First-principles data

At the r2SCAN meta-GGA level, P_{i} in ScZr3N4 in No. 221 shows a change in the cell's net magnetic moment due to a single phosphorus interstitial of 0.00 μB.
According to r²SCAN+U, P_{i} in distorted infinite-layer CaFeO2 has a change in the cell's net magnetic moment due to a single phosphorus interstitial of 1 μB.
According to r2SCAN meta-GGA, P_{i} in Ni13Pt2 in No. 2 has a change in the cell's net magnetic moment due to a single phosphorus interstitial of -1.51 μB.